| crystal | symmetry | theory | remark | mixing energy relative to CrTaSe₄ and CrNbSe₄ in the Pmn21 structure [meV per atom] |
|---|---|---|---|---|
| NbTaCr₂Se₈ | Pm | DFT-LDA | doubtful: it includes the strain energy of another functional's geometry | -0.319 |